Computed values

Crystal & Space group & Functional & Result \\
\hline
Na2Mn2USe6 & C2/m & r²SCAN+rVV10 & Mn 3d partial density of states at the Fermi level per eV per Mn atom 0.22; U 6d partial density of states at the Fermi level per eV per U atom 0.030; U 5f partial density of states at the Fermi level per eV per U atom 0.19; Se 4p partial density of states at the Fermi level per eV per Se atom 0.21 \\
Ti4CuGe3 & I4/mcm, no. 140 & r2SCAN & Ti 3d partial density of states at the Fermi level per eV per Ti atom 1.21; Cu 3d partial density of states at the Fermi level per eV per Cu atom 0.11; Ge 4s partial density of states at the Fermi level per eV per Ge atom 0.011; Ge 4p partial density of states at the Fermi level per eV per Ge atom 0.12 \\